cubic Al3Sc (Pm-3m), interstitial H atom (H_i), a further low-energy site, H surrounded by 3 Al and 1 Sc, offset 1.72 Å from the closest undisplaced Al position; r²SCAN+rVV10 on rescaled r²SCAN geometries (remark: not checked against measurements); relative energy (above r2SCAN's most stable site, which has H next to 2 Al and 2 Sc; without zero-point energy): 0.01 eV